Calculated properties

crystal; symmetry; theory; result
ZrTiGe2Sb2; P4mm; r²SCAN; "unscreened plasma energy of free electrons 4.10 eV; least unscreened plasma energy over polarisations 2.32 eV; lowest plasmon 17.52 eV; sunlight absorbed by an opaque piece 48 %; daylight through a 10 nm film 17 %; width of hyperbolic range 0.00 eV"
intermetallic MnNiPtZn; I-4m2, #119; r²SCAN; "unscreened plasma energy of free electrons 3.35 eV; least unscreened plasma energy over polarisations 3.15 eV; plasmonic quality −ε1/ε2 at 633 nm 0.17; sunlight absorbed by an opaque piece 36 %; daylight through a 10 nm film 15 %; width of hyperbolic range 0.00 eV"
Y2PtSi; Amm2; r²SCAN; "unscreened plasma energy of free electrons 2.85 eV; least unscreened plasma energy over polarisations 1.56 eV; lowest plasmon 14.54 eV; plasmonic quality −ε1/ε2 at 633 nm 0.00; sunlight absorbed by an opaque piece 47 %; daylight through a 10 nm film 27 %"
intermetallic NiZn2Al6; P-62m, #189; r²SCAN; "unscreened plasma energy of free electrons 7.27 eV; least unscreened plasma energy over polarisations 5.78 eV; lowest plasmon 15.85 eV; plasmonic quality −ε1/ε2 at 633 nm 0.46; sunlight absorbed by an opaque piece 25 %; daylight through a 10 nm film 8 %"